DFT results

| Formula | Symmetry | Theory | Remark | Formation enthalpy [eV atom⁻¹] |
|---|---|---|---|---|
| Ti8InPbSn2 | Imm2, no. 44 | LDA | doubtful: it includes the strain energy of another functional's geometry | -0.26 |
| Ca3In3Sn2 | Cmcm | r2SCAN+D3(BJ) | doubtful: it includes the strain energy of another functional's geometry | -0.56 |
| La4Co2Zn3 | P2/m | MS1 | doubtful: it includes the strain energy of another functional's geometry | -0.20 |
| LaYAgCu | F-43m | r²SCAN | - | -0.20 |
| Na3LiWO5 | P-1 | r2SCAN+D3(BJ) | - | -2.28 |
| CaPdPtGe2 | I-4m2 | optB88-vdW | doubtful: it includes the strain energy of another functional's geometry | -0.68 |
| Ta8Se3S | I4mm, no. 107 | rev-vdW-DF2 | - | -0.50 |
| PbCdSn2Se3S | Cm, no. 8 | PBEsol | - | -0.47 |
| Sc2Pd3Au4 | C2/m | r²SCAN | - | -0.72 |
| PtPd3P | C2/m, no. 12 | r²SCAN | - | -0.42 |
| MnFe2Co2 | P3m1, no. 156 | PET-OMat-S (machine-learned potential) | - | 0.05 |
| YSc2In3Te6 | C2/m, no. 12 | PBEsol | - | -0.87 |
| Ti2NbP | Cmcm | N12 | - | -0.99 |
| Mo2Re2S5Te2Se | Pm | rVV10 | - | -0.46 |
| RaCrS2 | P4/nmm, no. 129 | r²SCAN | - | -1.62 |
| Ba2Ca7 | P-31m | optB88-vdW | - | 0.04 |